Simulation summary

Formula	Symmetry	Method	Result
SrBi6V4O20	P-1, no. 2	r²SCAN	second-order elastic constant C11 112 GPa; second-order elastic constant C12 13.9 GPa; second-order elastic constant C13 35.5 GPa; second-order elastic constant C22 104 GPa; second-order elastic constant C23 40.1 GPa; second-order elastic constant C33 72.9 GPa
ZrZnIn	C2/m, no. 12	r²SCAN	Zn–Zn nearest-neighbor distance 2.41 angstrom; Zn–In nearest-neighbor distance 2.62 angstrom; Zr–Zn nearest-neighbor distance 2.86 angstrom